WMo3N4 in No. 187, +0.8% uniaxial deformation along [11-20] by DFT (PBEsol) (remark: without LO-TO splitting) → highest Γ-point phonon frequency 591 cm^-1
Mo2P3 in No. 187, +0.75% (0001) biaxial strain by HISS (remark: without LO-TO splitting) → highest Γ-point phonon frequency 608 cm^-1
CrB-type AlHf by PET-OMAD-S (machine-learned potential) (remark: without LO-TO splitting) → highest Γ-point phonon frequency 390 cm^-1
InCd2KSe4 in No. 121, +1% (001) biaxial strain by hybrid DFT (HSE06) (remark: doubtful: it relaxed to a cell whose proportions differ from the given one's by over 8%; without LO-TO splitting) → highest Γ-point phonon frequency 213 cm^-1